First-principles data

crystal	symmetry	system	method	remark	result
a-Ta36Si54N10	-	melt-quenched, atoms at rest	LDA + Kubo-Greenwood on PBEsol geometries	the same calculation in r2SCAN missed its lab check on glasses; such Si-rich glasses come out far too low; a learned potential made the glass	residual resistivity 182 μΩ cm
Al1 Au1	P21/m, monoclinic	anti-site disordering, long-range order parameter 0.00, where 1 is ordered and 0 random, atoms at rest, averaged over directions	r2SCAN + Kubo-Greenwood on PBEsol geometries	not checked against measurements; the perfect host distorts too; the lattice partly rebuilt itself on relaxing; a cell changed shape, which a film might not allow; not fully relaxed	residual resistivity 94.6 μΩ cm
Ni1 Si1	Pnma, orthorhombic	randomly located silicon vacancy defects (V_Si), 3.1 per 100 lattice sites, or 6% of the Si sites, atoms at rest, averaged over directions	PBEsol + Kubo-Greenwood	not checked against measurements; a cell changed shape, which a film might not allow	residual resistivity 35.9 μΩ cm; residual resistivity per defect concentration 11 μΩ cm per % of sites
Mo1 Si2	I4/mmm, tetragonal	boron atoms randomly occupying silicon lattice sites, 12.2 per 100 lattice sites, or 18% of the Si sites, atoms at rest, averaged over directions	PBEsol + Kubo-Greenwood	not checked against measurements; the host has few or slow carriers, so it may be off severalfold	residual resistivity 70.9 μΩ cm; residual resistivity per defect concentration 5.8 μΩ cm per % of sites
N1 Ti1	Fm-3m, cubic	randomly located nitrogen vacancy defects (V_N), 2.9 per 100 lattice sites, or 6% of the N sites, atoms at rest, averaged over directions	LDA + Kubo-Greenwood on PBEsol geometries	not checked against measurements	residual resistivity 43.0 μΩ cm; residual resistivity per defect concentration 15 μΩ cm per % of sites
Al2 Cu1	I4/mcm, tetragonal	aluminum atoms randomly occupying copper lattice sites, 6.2 per 100 lattice sites, or 19% of the Cu sites, atoms at rest, averaged over directions	PBEsol + Kubo-Greenwood	not checked against measurements; the extrapolation to zero broadening is over 20% unsure; may be somewhat high, as the method gives the perfect crystal a resistivity too	residual resistivity 4.5 μΩ cm; residual resistivity per defect concentration 0.73 μΩ cm per % of sites
Hf1 Si2	Cmcm, orthorhombic	randomly located silicon vacancy defects (V_Si), 5.9 per 100 lattice sites, or 9% of the Si sites, atoms at rest, averaged over directions	r2SCAN + Kubo-Greenwood on PBEsol geometries	not checked against measurements	residual resistivity 180 μΩ cm; residual resistivity per defect concentration 31 μΩ cm per % of sites
Si2 V1	P6222, hexagonal	random substitution of vanadium by silicon, 5.8 per 100 lattice sites, or 17% of the V sites, atoms at rest, averaged over directions	r2SCAN + Kubo-Greenwood on PBEsol geometries	not checked against measurements; the host has few or slow carriers, so it may be off severalfold	residual resistivity 187 μΩ cm; residual resistivity per defect concentration 32 μΩ cm per % of sites
a-Al3Ir	-	melt-quenched, atoms at rest	LDA + Kubo-Greenwood on PBEsol geometries	the same calculation in r2SCAN missed its lab check on glasses; a learned potential made the glass	residual resistivity 210 μΩ cm
Al1 Rh1	Pm-3m, cubic	aluminum atoms randomly occupying rhodium lattice sites, 6.1 per 100 lattice sites, or 12% of the Rh sites, atoms at rest, averaged over directions	r2SCAN + Kubo-Greenwood on PBEsol geometries	not checked against measurements	residual resistivity 95.9 μΩ cm; residual resistivity per defect concentration 16 μΩ cm per % of sites
Ni2 Si1	Pnma, orthorhombic	randomly located silicon vacancy defects (V_Si), 12.0 per 100 lattice sites, or 36% of the Si sites, atoms at rest, averaged over directions	LDA + Kubo-Greenwood on PBEsol geometries	not checked against measurements; the lattice partly rebuilt itself on relaxing; not fully relaxed	residual resistivity 101 μΩ cm; residual resistivity per defect concentration 8.4 μΩ cm per % of sites
Mo2 N1	I41/amd, tetragonal	randomly located nitrogen vacancy defects (V_N), 3.1 per 100 lattice sites, or 9% of the N sites, atoms at rest, averaged over directions	LDA + Kubo-Greenwood on PBEsol geometries	not checked against measurements; the perfect host distorts too; even the perfect host changes shape in PBEsol, so it may not keep this structure	residual resistivity 55.4 μΩ cm; residual resistivity per defect concentration 18 μΩ cm per % of sites
Al1 Ti1	P4/mmm, tetragonal	randomly located titanium vacancy defects (V_Ti), 2.9 per 100 lattice sites, or 6% of the Ti sites, atoms at rest, averaged over directions	PBEsol + Kubo-Greenwood	not checked against measurements	residual resistivity 45.5 μΩ cm; residual resistivity per defect concentration 15 μΩ cm per % of sites
Al3 Ti1	I4/mmm, tetragonal	aluminum atoms randomly occupying titanium lattice sites, D022 structure, 12.0 per 100 lattice sites, or 48% of the Ti sites, atoms at rest, averaged over directions	PBEsol + Kubo-Greenwood	not checked against measurements; a cell changed shape, which a film might not allow	residual resistivity 81.1 μΩ cm; residual resistivity per defect concentration 6.8 μΩ cm per % of sites
Ru	P63/mmc	randomly placed interstitial H atoms, 12.0 per 100 lattice sites, atoms at rest, averaged over directions	r2SCAN + Kubo-Greenwood on PBEsol geometries	not checked against measurements	residual resistivity 3.4 μΩ cm; residual resistivity per defect concentration 0.28 μΩ cm per % of sites
Ti5Si3	P63/mcm	randomly placed Si atoms on Ti sites, 6.2 per 100 lattice sites, or 10% of the Ti sites, atoms at rest, averaged over directions	r2SCAN + Kubo-Greenwood on PBEsol geometries	not checked against measurements; the host has few or slow carriers, so it may be off severalfold	residual resistivity 183 μΩ cm; residual resistivity per defect concentration 29 μΩ cm per % of sites
Si2 W1	I4/mmm, tetragonal	anti-site disordering, long-range order parameter 0.90, where 1 is ordered and 0 random, atoms at rest, averaged over directions	r2SCAN + Kubo-Greenwood on PBEsol geometries	not checked against measurements; the true value may be far higher, owing to localization; the host has few or slow carriers, so it may be off severalfold; spin-orbit coupling, which is left out, would probably raise it	residual resistivity 402 μΩ cm
Al	Fm-3m, cubic	boron atoms inserted at random interstitial positions, 5.8 per 100 lattice sites, atoms at rest, averaged over directions	LDA + Kubo-Greenwood on PBEsol geometries	not checked against measurements	residual resistivity 13.8 μΩ cm; residual resistivity per defect concentration 2.4 μΩ cm per % of sites
Ti	P63/mmc, hexagonal	phosphorus atoms randomly occupying titanium lattice sites, 6.2 per 100 lattice sites, atoms at rest, averaged over directions	r2SCAN + Kubo-Greenwood on PBEsol geometries	not checked against measurements; many defects may have changed form on relaxing; a cell changed shape, which a film might not allow	residual resistivity 161 μΩ cm; residual resistivity per defect concentration 26 μΩ cm per % of sites
RhSi	Pnma	randomly placed Rh atoms on Si sites, 3.0 per 100 lattice sites, or 6% of the Si sites, atoms at rest, averaged over directions	LDA + Kubo-Greenwood on PBEsol geometries	not checked against measurements; the host has few or slow carriers, so it may be off severalfold; a cell changed shape, which a film might not allow	residual resistivity 220 μΩ cm; residual resistivity per defect concentration 73 μΩ cm per % of sites
N1 Ta1	Fm-3m, cubic	hydrogen atoms randomly occupying nitrogen lattice sites, 5.8 per 100 lattice sites, or 12% of the N sites, atoms at rest, averaged over directions	LDA + Kubo-Greenwood on PBEsol geometries	not checked against measurements; may be somewhat high, as the method gives the perfect crystal a resistivity too; the perfect host distorts too; part may come from the host's own distortion	residual resistivity 82.6 μΩ cm; residual resistivity per defect concentration 14 μΩ cm per % of sites
a-WC	-	melt-quenched, atoms at rest	LDA + Kubo-Greenwood on PBEsol geometries	the same calculation in r2SCAN missed its lab check on glasses; some light atoms bonded to each other; a learned potential made the glass	residual resistivity 187 μΩ cm
Co1 Si2	Fm-3m, cubic	carbon atoms randomly occupying silicon lattice sites, 5.8 per 100 lattice sites, or 9% of the Si sites, atoms at rest, averaged over directions	PBEsol + Kubo-Greenwood	not checked against measurements; many defects may have changed form on relaxing; not fully relaxed	residual resistivity 182 μΩ cm; residual resistivity per defect concentration 31 μΩ cm per % of sites
Hf1 N1	Fm-3m, cubic	randomly located nitrogen vacancy defects (V_N), 5.8 per 100 lattice sites, or 12% of the N sites, atoms at rest, averaged over directions	PBEsol + Kubo-Greenwood	not checked against measurements	residual resistivity 67.6 μΩ cm; residual resistivity per defect concentration 12 μΩ cm per % of sites